CrMn₂O₆ in P-31m by r²SCAN+U => reflectance at a wavelength of 450 nm 28 %, reflectance at a wavelength of 550 nm 24 %, reflectance at a wavelength of 633 nm 23 %, reflectance at a wavelength of 650 nm 23 %
LaPd₂Sn in Pnma by r2SCAN => reflectance at a wavelength of 450 nm 47 %, reflectance at a wavelength of 550 nm 52 %, reflectance at a wavelength of 633 nm 56 %, reflectance at a wavelength of 650 nm 56 %
Au₄Ba₂BiZn₃ in P-4m2 by r2SCAN => reflectance at a wavelength of 450 nm 65 %, reflectance at a wavelength of 550 nm 64 %, reflectance at a wavelength of 633 nm 63 %, reflectance at a wavelength of 650 nm 64 %
CuGa₂Ir₄Sc in P4/mmm by r2SCAN => reflectance at a wavelength of 450 nm 55 %, reflectance at a wavelength of 550 nm 48 %, reflectance at a wavelength of 633 nm 47 %, reflectance at a wavelength of 650 nm 47 %